Simulation summary

Formula & Symmetry & Theory & ΔEf [eV per atom] & experiment \\
\hline
V₂O₅ (vanadium pentoxide) & C2/m, no. 12 & r2SCAN & -2.46 & V2O5 (Pmmn): formation enthalpy = -1556 kJ/mol (298 K) \\
CaCO₃ (calcium carbonate) & P321, no. 150 & r2SCAN & -2.42 & CaCO3 (calcite, R-3c): formation enthalpy = -1206.9 kJ/mol, or -2.5018 eV/atom (298 K) \\
ScOBr (scandium oxybromide) & Pmmn, no. 59 & r2SCAN+rVV10 & -3.08 & - \\
RbYTe2 & P63/mmc & r2SCAN+rVV10 & -1.66 & - \\
Y2Ag2Se3S & Cm & r2SCAN & -1.46 & - \\
double perovskite La₂NiTiO₆ & - & r2SCAN+U & -3.25 & - \\
Cu3NbTe2Se2 & Cmm2 & r2SCAN+rVV10 & -0.45 & - \\
AgAuAl₂O₄ & P6̄m2, no. 187 & r2SCAN & -2.13 & - \\
CdSO4·H2O & P21/c & r2SCAN & -1.39 & formation enthalpy = -296.26 kcal/mol for CdSO4(H2O)1 (298 K) \\
KCuSe & P6₃/mmc, no. 194 & r2SCAN & -0.81 & - \\
MgInAlSe4 & I-4 & r2SCAN+rVV10 & -1.03 & - \\
chalcopyrite NaPN₂ & I4̄2d, no. 122 & r2SCAN & -0.80 & - \\
Sr₂RuH₆ & Fm3̄m, no. 225 & r2SCAN & -0.70 & - \\
Cu₂InGaTe₄ & I4̄, no. 82 & r2SCAN+rVV10 & -0.32 & - \\
Cs₂SiAs₂ & Ibam, no. 72 & r2SCAN+rVV10 & -0.63 & - \\
Cu₂SnSe₂S & Cmc2₁, no. 36 & r2SCAN & -0.35 & - \\